Simulation summary

| compound | system | functional | enthalpy with the P41212 phase taken as zero [meV/atom] |
|---|---|---|---|
| stishovite (silicon(IV) oxide) | at a pressure of 4 GPa | BKS (force field) | -226.9 |